r2SCAN meta-GGA predicts that CaAu2In in #225 has an electronic density of states near the Fermi level (within about 0.4 eV) of 0.346 states/eV per atom. MS1 predicts that Ni2CuSn in #47 has an electronic density of states near the Fermi level (within about 0.4 eV) of 0.571 states/eV per atom. HSE06 hybrid DFT gives CsKHf2Te4 in #6 an electronic density of states near the Fermi level (within about 0.4 eV) of 0.400 states/eV per atom and an alloy formation enthalpy from the R3m parent compounds KHfTe2 and CsHfTe2 of 9.998 meV/atom. MS2 gives CaAuAl in #157 an electronic density of states near the Fermi level (within about 0.4 eV) of 0.521 states/eV per atom. DFT (PBEsol) predicts that a neutral missing yttrium atom (VY) (next to 12 Co, 3 Mg and 1 Y) in MgY3Co8 in #160 (36-site supercell) has an electronic density of states near the Fermi level (within about 0.4 eV) of 1.225 states/eV per atom, a spin polarization ratio near the Fermi energy of -54.79 %, a total spin moment per cell of 26.61 Bohr magnetons and a maximum local spin moment of 1.391 Bohr magnetons. r2SCAN meta-GGA gives copper substituting for nickel (CuNi) in hexagonal Ni3N (substituted fraction x = 1/18) an electronic density of states near the Fermi level (within about 0.4 eV) of 0.578 states/eV per atom. HSE06 hybrid DFT predicts that a neutral missing palladium atom (VPd) in PdAuSnBi in #156 (36-site supercell) has an electronic density of states near the Fermi level (within about 0.4 eV) of 0.367 states/eV per atom. HSE06 hybrid DFT predicts that manganese substituting for ruthenium (MnRu) (5-fold site) in LaRu2Sb2 in #67 (substituted fraction x = 1/12) has an electronic density of states near the Fermi level (within about 0.4 eV) of 0.426 states/eV per atom, a spin polarization ratio near the Fermi energy of -4.24 %, a total spin moment per cell of 4.3 Bohr magnetons and a maximum local spin moment of 4.209 Bohr magnetons. rev-vdW-DF2 predicts that bismuth substituting for tellurium (BiTe) in a sheet of Ga2S2Te (substituted fraction x = 1/12) has an electronic density of states near the Fermi level (within about 0.4 eV) of 0.236 states/eV per atom. BLYP gives a neutral missing magnesium atom (VMg) (site 1 of 7) in Mg14NiSn in #38 (32-site supercell) an electronic density of states near the Fermi level (within about 0.4 eV) of 0.405 states/eV per atom. revTPSS gives a neutral Ag vacancy (site 4 of 5) in MgAg12Sn3 in P4/mmm (32-atom cell) an electronic density of states near the Fermi level (within about 0.4 eV) of 0.327 states/eV per atom. DFT (PBEsol) predicts that TaNb2MoGe8 in #6 has an electronic density of states near the Fermi level (within about 0.4 eV) of 0.465 states/eV per atom. OFR2 predicts that aluminum substituting for cobalt (AlCo) in FeCo2F6 in #162 (substituted fraction x = 1/6) (remark: doubtful: the cells may differ in a second way, such as a distortion that only some of them made, so their differences needn't come from the stated change) has an electronic density of states near the Fermi level (within about 0.4 eV) of 0.351 states/eV per atom and a spin polarization ratio near the Fermi energy of -17.11 %. WC gives a neutral aluminum antisite on the tin site (AlSn) in Pt5AlSn in #123 (28-site supercell) an electronic density of states near the Fermi level (within about 0.4 eV) of 0.528 states/eV per atom. HSE06 hybrid DFT gives Ga4AlAsSb4 in #160 an electronic density of states near the Fermi level (within about 0.4 eV) of 0.030 states/eV per atom. rev-vdW-DF2 predicts that MoPt6Pd in #123 has an electronic density of states near the Fermi level (within about 0.4 eV) of 0.987 states/eV per atom.